Calculated properties

PaNd$_{2}$Cs$_{2}$Se$_{6}$ [C2/m, No. 12]; HSE06 (remark: 4f levels left out); calculated minimum direct band gap: 2.02 eV
AgIrCl2F4 [No. 12]; HSE06; calculated minimum direct band gap: 0.42 eV
Ba$_{5}$B$_{3}$O$_{9}$CN [C222$_{1}$, No. 20]; HSE06; calculated minimum direct band gap: 5.07 eV; calculated band gap with SOC: 5.06 eV
KNaCmTaO5 [P4/nmm]; HSE06; calculated minimum direct band gap: 4.31 eV; calculated band gap with SOC: 4.03 eV
Tl$_{4}$SiS$_{4}$ [Cc, No. 9]; HSE06; calculated minimum direct band gap: 2.68 eV; calculated band gap with SOC: 2.19 eV; calculated minimum direct band gap with spin-orbit coupling: 2.48 eV [lab value: Tl4SiS4 (phase not stated): band gap = 2.2 eV]
RuNiTlCl$_{6}$ [P312, No. 149]; HSE06; calculated minimum direct band gap: 1.94 eV
Ba$_{2}$Rb$_{14}$O$_{9}$ [P-3, No. 147]; HSE06; calculated minimum direct band gap: 2.62 eV; calculated band gap with SOC: 2.54 eV
Zn4Se3S [R3m]; HSE06; calculated minimum direct band gap: 2.48 eV; calculated band gap with SOC: 2.34 eV; calculated minimum direct band gap with spin-orbit coupling: 2.34 eV